DFT results

| crystal | symmetry | system | theory | remark | result |
|---|---|---|---|---|---|
| corundum (alumina) | - | copper–lanthanum defect pair (Cu_i–La_Al), charge 0, spin 1/2, about C1 symmetry, nucleus: Al with 6 O at 1.77 to 2.11 Å, 4.08 Å from the atom with the most spin | PBEsol on HSE06 geometries | this charge is never the stable one; the isotropic part lacks core polarization | isotropic component of the aluminum-27 hyperfine interaction 41.1 MHz; axial part b of the aluminum-27 hyperfine interaction (A∥ = A_iso + 2b) 1.41 MHz |
| tantalum | Im-3m, cubic | substitutional S (Ta site) at the mixed-character 1/2⟨111⟩ dislocation with 71° between line and Burgers vector, b = 1/2⟨111⟩, line direction ⟨111⟩, slip plane (110), defect spacing of 8.5 Å along the line | GGA-PBEsol | - | shortest interatomic distance to S in the bulk crystal 2.52 Å; Löwdin atomic charge on S (bulk) -0.01 e |
| amorphous oxide with a metal composition of In:Ga:Zn = 1:3:6 | - | Zn atom (neighbours O at 1.89, 1.95, 1.97 and 2.00 Å; nearest metal Ga at 3.10 Å; 3.9 Å from the defect) at an O vacancy holding one H (charge 0; as H on metal; the missing O was bonded to 4 Zn; nearest metals Zn at 1.8 Å, Zn at 2.2 Å, Zn at 2.8 Å, Zn at 2.9 Å and In at 3.4 Å) | HSE06 on r2SCAN geometries | not checked against measurements; a learned potential made the glass; it may ionize in a larger cell; the isotropic part lacks core polarization; this form is never the stable one in HSE06 | A_iso(⁶⁷Zn) 14.8 MHz; smallest-magnitude principal value of the ⁶⁷Zn hyperfine tensor 14.0 MHz; intermediate-magnitude principal component of the zinc-67 hyperfine interaction 14.3 MHz; principal ⁶⁷Zn HFCC (largest in magnitude) 16.3 MHz |
| initially bare Pt(111), after adsorbing 5.0 Br per nm² | - | reaction 1/2 Br2(g) → Br(surface), 0.80 nm² cell | RPBE//r2SCAN+rVV10 | r2SCAN+rVV10 missed its lab check; r2SCAN+rVV10's magnetism here may be an artefact | average ΔE of reaction over the coverage range from 3.7 per nm² to the present coverage -0.71 eV |
| C diffusion along the coincidence interface of Cu(111) with two sheets of 2H-MoS2 | - | commensurate 19:12 interface supercell, rotated 6.6°, MoS2 strained -0.2%/-0.2% | rev-vdW-DF2 | the same calculation in r2SCAN missed its lab check; an idealized interface | activation enthalpy of diffusion in the [-101] direction, including any defect formation enthalpy 0.86 eV; activation enthalpy of diffusion in the [1-21] direction, including any defect formation enthalpy 0.86 eV; activation energy in the easiest direction minus the bulk value -0.22 eV; Q_gb,min − Q_bulk + E_seg -0.43 eV |
| Ge(111), with one H on each top Ge atom | - | etch step (*Ge)3Ge(OH) + H2O(g) + H2O(g) → (*Ge)2Ge(OH)2 + *GeH + H2O(g) (H2O breaking the Ge-Ge back bond, with a second H2O as the proton's relay), 1.25 nm² cell | rev-vdW-DF2//r2SCAN+rVV10 | not checked against measurements | coadsorption energy E_coads of both reactant molecules (negative = bound) -0.86 eV; reaction energy from separated reactants to separated products 0.75 eV; ΔE_rxn (separated reactants → separated products, best site found) 0.68 eV; reaction energy from separated reactants to adsorbed products 0.44 eV; energy required to desorb the volatile reaction product 0.31 eV |
| monoclinic HfO2(001) on amorphous SiO2 | - | O atom (bonded to 1 Si at 1.64 Å and 2 Hf at 2.17 to 2.27 Å; 2.1 Å from the defect's centre; 0.1 Å into the monoclinic HfO2 from the interface) at an O vacancy (charge +2; 0.7 Å into the monoclinic HfO2 from the interface) in a stack | HSE06 ΔSCF | atoms' shifts narrowly missed their lab check; one small model of the interface | O 1s core-level shift (CLS) referenced to the mean binding energy within the m-HfO2 in the absence of the defect 2.03 eV |
| amorphous HfO2/amorphous InGaZn4O7 heterostructure | - | Zn atom (bonded to 3 O at 1.95 to 2.10 Å and 2 F at 2.07 to 2.17 Å; bonded to the added F; 1.1 Å into the amorphous InGaZn4O7 from the interface) at an O vacancy with added 2 F (charge 0; 1.3 Å into the amorphous InGaZn4O7 from the interface) in a stack | r2SCAN ΔSCF on HSE06 geometries | atoms' shifts narrowly missed their lab check; one small model of the interface | XPS binding-energy shift of Zn 2p from the same atom's defect-free value 0.41 eV |
| earliest intermediate in the hydrolysis under H3O⁺ acid of the Si-O bond joining SiF3 to OSiH3 (a SiO2 cluster model) in water | - | 2 further explicit waters, etchant at 1 mol/L, associative path; at this point: adduct | ωB97M-V/SMD//B3LYP-D4 | - | Si-O Wiberg bond order (bond to the leaving group) 0.67; partial charge on the central Si from IAO population analysis 2.05 e; net atomic charge of the leaving O from IAO population analysis -1.00 e |
| F⁻-induced Si–Ge bond scission in the SiGe model cluster SiH2(GeH3)-GeH3 in water | - | 1 extra explicit H2O, etchant concentration 1 mol/L, stepwise via adduct | PBE0-D3(BJ)/SMD//B3LYP-D4 | this method missed its lab check; with so few waters the barrier may be far off; ωB97M-V's barriers for Ge and SiGe are far above those from measured etch rates | Δ‡G at 25 °C (greatest increase from the reactants or any preceding local minimum) 48.7 kJ mol⁻¹; log10 of the per-bond transition state theory rate in s⁻¹ at 25 °C in 1 M etchant 4.3 |
| an NbOI2-type monolayer of TaOBr2 | - | in a form with no polar shift, on the polar form's lattice | GGA-PBEsol | not checked against measurements; it has no polar well | energy relative to the polar phase 0.0 meV per 8-atom cell |
| m-zirconia | - | fluorine–titanium defect pair (F_i–Ti_Zr), most favourable atomic arrangement for each defect charge | HSE | the supercell may bias an open shell's anisotropy; not checked against measurements | lowest principal elastic dipole moment at charge -2 and E_F = E_v (positive sign: defect expands the lattice) -3.1 eV; intermediate principal double-force moment of the defect (elastic dipole, positive = expansive), charge -2, Fermi level at the top of the valence band -1.0 eV; highest principal component of the elastic dipole tensor, P_max (charge state -2, Fermi level at the valence band maximum, positive for expansion of the host) 3.0 eV |
| Al(CH3CH(CH2)CH3)F2* → Al(CH3CH(CH2)CH3)F* + F* on the Al-terminated Ni2Al3(10-11) surface | - | - | optB88-vdW//rev-vdW-DF2 | this method puts whole depositions too far uphill | reaction energy for separately adsorbed reactants and products 0.42 eV |
| SiF2I2–NiSi(010) adsorption system (nickel/silicon surface termination, Miller indices in the b < a < c setting) | - | - | r2SCAN+rVV10//rev-vdW-DF2 | the same calculation in rev-vdW-DF2 missed its lab check | binding energy to the surface (negative if bound) -0.67 eV; formation energy relative to HF(g), SiH4(g), HI(g) and H2(g) -4.66 eV |
| BN | F-43m | C on B's site next to interstitial H, charge 0, C3v symmetry, local vibrational mode: the 2nd highest of 2, a bend or wag of H across its bonds to C and N, 2-fold degenerate | PBEsol at r2SCAN's lattice | - | harmonic vibrational frequency 1511 1/cm |
| bare (110) surface of rutile SnO2 | - | reaction Sn* + iPrOH(g) → Sn(OiPr)* + H* (on O) at a top Sn atom (originally bonded to 5 O), simulation cell with a 1.29 nm² cross-section parallel to the surface | RPBE//r2SCAN+rVV10 | not checked against measurements; a state may be metastable; sensitive to the slab's thickness | ΔE of ligand uptake -0.72 eV |
| aqueous [Co(H3SiO4)(OH)(H2O)4]⁺ | - | octahedral, singlet, ligand bound by 1 O, protonated at O ×3; ligand, in any protonation state: silicate | B3LYP-D4/C-PCM with 12 explicit outer waters | - | mean cobalt–ligand oxygen bond length 1.888 Å; mean Co–O(hydroxo) distance 1.886 Å; d_avg(Co–OH₂) 1.957 Å; count of donated hydrogen bonds to outer-sphere water 10; no. of H-bonds accepted from outer H₂O 6 |
| Si(111), with one OH on each top Si atom | - | ordered monolayer of the aminosilane C14H16F17NSi (O-H* + R-SiMe2(NMe2) → O-SiMe2R* + HNMe2, R = 1H,1H,2H,2H-perfluorodecyl), 3.13 molecules per nm², 2 per cell | rev-vdW-DF2 | not checked against measurements | ΔE_rxn per molecule (vs uncoated surface + gas, negative if favourable) -1.00 eV; area-normalized reaction energy with respect to the uncoated substrate and the vapor (negative values favorable) -3.1 eV/nm² |
| CH3OH adsorbed on Ru(0001) precovered with 2.0 CH2CHCHCH2 per nm² | - | 1.02 nm² cell | optB88-vdW//rev-vdW-DF2 | the same calculation in rev-vdW-DF2 missed its lab check on clean surfaces; it binds differently on the clean surface | shift in adsorption energy vs. the clean surface (positive if weaker) 0.16 eV |
| RuO2 | P42/mnm | Cl trapped at a vacancy of O, Cl next to 3 Ru and 5 O, including the vacancy's formation, Cl taken from HCl with release of H2, removed O referred to the pure element | RPBE on rescaled r2SCAN geometries | not checked against measurements; run without spin, though r2SCAN would give the crystal moments | heat of solution without zero-point correction 3.56 eV; zero-point-corrected dissolution energy (zero-point term from r²SCAN) 3.58 eV |
| iridium oxide | P4_2/mnm, tetragonal | interstitial palladium diffusion | r²SCAN | - | Bader atomic charge of palladium in the transition-state configuration 0.66 e; transition-state palladium magnetic moment 0 μB; saddle-point relaxation volume 12.2 Å³; minimum Pd-O distance at the transition state 2.02 Å; minimum Pd-Ir distance at the transition state 2.45 Å |
| Zn/Hf co-doped zinc-blende Al0.67Sc0.33N (4.17% Zn and 4.17% Hf, as fractions of cation sites) | - | fully relaxed Al28Sc16Hf2Zn2N48 supercell, one special quasi-random structure | r²SCAN | not checked against measurements | lattice parameter a 4.570 Å |
| amorphous GaZnO_x (Ga/Zn = 2/1) | - | O atom (bonded to 2 Ga and 1 Zn at 1.83 to 2.09 Å), defect-free quenched configuration #8 | r²SCAN | such values missed their lab check; a learned potential made the glass | ¹⁷O QCC (C_Q) -4.60 MHz; asymmetry η_Q of the quadrupole coupling tensor 0.37 |
| *AlClF2 → *AlF2 + *Cl on the Al/Ru-terminated RuAl(110) facet | - | - | RPBE//rev-vdW-DF2 | this method puts whole depositions too far uphill | reaction energy for separately adsorbed reactants and products 0.08 eV |